crystal  space group  functional  result
ZrRh4Zn3  P4/mmm  r2SCAN meta-GGA  mean atoms-in-molecules (AIM) charge on Zr 1.72 e; mean atoms-in-molecules (AIM) charge on Rh -0.71 e; mean atoms-in-molecules (AIM) charge on Zn 0.37 e
Ba2GaGe  Amm2  r2SCAN meta-GGA  mean atoms-in-molecules (AIM) charge on Ba 1.13 e; mean atoms-in-molecules (AIM) charge on Ga -0.86 e; mean atoms-in-molecules (AIM) charge on Ge -1.41 e
Sc3Zr3TiN8  R-3m  r2SCAN meta-GGA  mean atoms-in-molecules (AIM) charge on Sc 1.87 e; mean atoms-in-molecules (AIM) charge on Zr 2.25 e; mean atoms-in-molecules (AIM) charge on Ti 2.04 e; mean atoms-in-molecules (AIM) charge on N -1.80 e
Na2VCl6  P21/c  r²SCAN+U  mean atoms-in-molecules (AIM) charge on Na 0.90 e; mean atoms-in-molecules (AIM) charge on V 1.95 e; mean atoms-in-molecules (AIM) charge on Cl -0.62 e
Sr2AgAuP2  P-6m2  r2SCAN meta-GGA  mean atoms-in-molecules (AIM) charge on Sr 1.46 e; mean atoms-in-molecules (AIM) charge on Ag -0.22 e; mean atoms-in-molecules (AIM) charge on Au -0.62 e; mean atoms-in-molecules (AIM) charge on P -1.04 e
Sc4Pd2CuAl  R-3m  r2SCAN meta-GGA  mean atoms-in-molecules (AIM) charge on Sc 1.52 e; mean atoms-in-molecules (AIM) charge on Pd -1.93 e; mean atoms-in-molecules (AIM) charge on Cu -1.38 e; mean atoms-in-molecules (AIM) charge on Al -0.83 e
Li4AgBr5  P3m1  r²SCAN+rVV10  mean atoms-in-molecules (AIM) charge on Li 0.90 e; mean atoms-in-molecules (AIM) charge on Ag 0.48 e; mean atoms-in-molecules (AIM) charge on Br -0.81 e
CrMo2Te4Se2  R3m  r²SCAN+rVV10  mean atoms-in-molecules (AIM) charge on Cr 1.17 e; mean atoms-in-molecules (AIM) charge on Mo 0.66 e; mean atoms-in-molecules (AIM) charge on Te -0.30 e; mean atoms-in-molecules (AIM) charge on Se -0.63 e
Fr3Y(AsO4)2  P-3m1  r2SCAN meta-GGA  mean atoms-in-molecules (AIM) charge on Fr 0.88 e; mean atoms-in-molecules (AIM) charge on Y 2.34 e; mean atoms-in-molecules (AIM) charge on As 2.80 e; mean atoms-in-molecules (AIM) charge on O -1.32 e
half-Heusler YAuSn  F-43m  r2SCAN meta-GGA  mean atoms-in-molecules (AIM) charge on Y 1.76 e; mean atoms-in-molecules (AIM) charge on Au -1.56 e; mean atoms-in-molecules (AIM) charge on Sn -0.20 e
LaAg3In2  Cmmm  r2SCAN meta-GGA  mean atoms-in-molecules (AIM) charge on La 1.52 e; mean atoms-in-molecules (AIM) charge on Ag -0.46 e; mean atoms-in-molecules (AIM) charge on In -0.07 e
Mg3WPd12  P4/mmm  r2SCAN meta-GGA  mean atoms-in-molecules (AIM) charge on Mg 1.61 e; mean atoms-in-molecules (AIM) charge on W 1.18 e; mean atoms-in-molecules (AIM) charge on Pd -0.50 e
Y6IrAs2  P-62m  r²SCAN+rVV10  mean atoms-in-molecules (AIM) charge on Y 1.31 e; mean atoms-in-molecules (AIM) charge on Ir -3.55 e; mean atoms-in-molecules (AIM) charge on As -2.17 e
BiInTaO6  P42nm  r2SCAN meta-GGA  mean atoms-in-molecules (AIM) charge on Bi 2.27 e; mean atoms-in-molecules (AIM) charge on In 2.04 e; mean atoms-in-molecules (AIM) charge on Ta 3.03 e; mean atoms-in-molecules (AIM) charge on O -1.22 e
CaLaAl  P63/mmc  r2SCAN meta-GGA  mean atoms-in-molecules (AIM) charge on Ca 1.19 e; mean atoms-in-molecules (AIM) charge on La 0.93 e; mean atoms-in-molecules (AIM) charge on Al -2.12 e
Ni13Ga2  P-1  r2SCAN meta-GGA  mean atoms-in-molecules (AIM) charge on Ni -0.06 e; mean atoms-in-molecules (AIM) charge on Ga 0.41 e
Cs2AgGdCl6  Fm-3m  r²SCAN+rVV10  mean atoms-in-molecules (AIM) charge on Cs 0.89 e; mean atoms-in-molecules (AIM) charge on Ag 0.65 e; mean atoms-in-molecules (AIM) charge on Gd 2.07 e; mean atoms-in-molecules (AIM) charge on Cl -0.75 e
FrBa2Cr2F11  I4/mmm  r²SCAN+U  mean atoms-in-molecules (AIM) charge on Fr 0.97 e; mean atoms-in-molecules (AIM) charge on Ba 1.75 e; mean atoms-in-molecules (AIM) charge on Cr 2.04 e; mean atoms-in-molecules (AIM) charge on F -0.78 e
BaPdBiSb  Cmcm  r²SCAN+rVV10  mean atoms-in-molecules (AIM) charge on Ba 1.29 e; mean atoms-in-molecules (AIM) charge on Pd -0.65 e; mean atoms-in-molecules (AIM) charge on Bi -0.04 e; mean atoms-in-molecules (AIM) charge on Sb -0.61 e
CsAgUS3  Cmcm  r²SCAN+rVV10  mean atoms-in-molecules (AIM) charge on Cs 0.82 e; mean atoms-in-molecules (AIM) charge on Ag 0.28 e; mean atoms-in-molecules (AIM) charge on U 2.09 e; mean atoms-in-molecules (AIM) charge on S -1.06 e
ScMgPdPt  F-43m  r2SCAN meta-GGA  mean atoms-in-molecules (AIM) charge on Sc 1.66 e; mean atoms-in-molecules (AIM) charge on Mg 1.59 e; mean atoms-in-molecules (AIM) charge on Pd -1.23 e; mean atoms-in-molecules (AIM) charge on Pt -2.02 e
Rb2GaAlTe4  Fddd  r²SCAN+rVV10  mean atoms-in-molecules (AIM) charge on Rb 0.83 e; mean atoms-in-molecules (AIM) charge on Ga 0.73 e; mean atoms-in-molecules (AIM) charge on Al 2.01 e; mean atoms-in-molecules (AIM) charge on Te -1.10 e
CrHfTiO6  P42nm  r²SCAN+U  mean atoms-in-molecules (AIM) charge on Cr 2.12 e; mean atoms-in-molecules (AIM) charge on Hf 2.74 e; mean atoms-in-molecules (AIM) charge on Ti 2.42 e; mean atoms-in-molecules (AIM) charge on O -1.21 e
Ba2ZnS3  Pnma  r²SCAN+rVV10  mean atoms-in-molecules (AIM) charge on Ba 1.48 e; mean atoms-in-molecules (AIM) charge on Zn 0.86 e; mean atoms-in-molecules (AIM) charge on S -1.27 e
RbLiTiSe3  C2/c  r²SCAN+rVV10  mean atoms-in-molecules (AIM) charge on Rb 0.81 e; mean atoms-in-molecules (AIM) charge on Li 0.89 e; mean atoms-in-molecules (AIM) charge on Ti 1.72 e; mean atoms-in-molecules (AIM) charge on Se -1.14 e
Ba2Mg3GaGe4  P-4m2  r2SCAN meta-GGA  mean atoms-in-molecules (AIM) charge on Ba 1.22 e; mean atoms-in-molecules (AIM) charge on Mg 1.50 e; mean atoms-in-molecules (AIM) charge on Ga 0.00 e; mean atoms-in-molecules (AIM) charge on Ge -1.74 e
CaPd4Au8  I4/mmm  r2SCAN meta-GGA  mean atoms-in-molecules (AIM) charge on Ca 1.54 e; mean atoms-in-molecules (AIM) charge on Pd -0.02 e; mean atoms-in-molecules (AIM) charge on Au -0.18 e
FeCu2Al3  Cmmm  r2SCAN meta-GGA  mean atoms-in-molecules (AIM) charge on Fe -2.09 e; mean atoms-in-molecules (AIM) charge on Cu -1.36 e; mean atoms-in-molecules (AIM) charge on Al 1.60 e
Ba2AgO3  Immm  r2SCAN meta-GGA  mean atoms-in-molecules (AIM) charge on Ag 0.74 e; mean atoms-in-molecules (AIM) charge on Ba 1.52 e; mean atoms-in-molecules (AIM) charge on O -1.26 e
manganese selenate  Pnma  r²SCAN+U  mean atoms-in-molecules (AIM) charge on Mn 1.63 e; mean atoms-in-molecules (AIM) charge on Se 3.00 e; mean atoms-in-molecules (AIM) charge on O -1.16 e
KAg3TiS4  P-43m  r²SCAN+rVV10  mean atoms-in-molecules (AIM) charge on K 0.85 e; mean atoms-in-molecules (AIM) charge on Ag 0.38 e; mean atoms-in-molecules (AIM) charge on Ti 1.74 e; mean atoms-in-molecules (AIM) charge on S -0.93 e
La4CO2S  P2/m  r2SCAN meta-GGA  mean atoms-in-molecules (AIM) charge on La 1.62 e; mean atoms-in-molecules (AIM) charge on C -2.05 e; mean atoms-in-molecules (AIM) charge on O -1.47 e; mean atoms-in-molecules (AIM) charge on S -1.49 e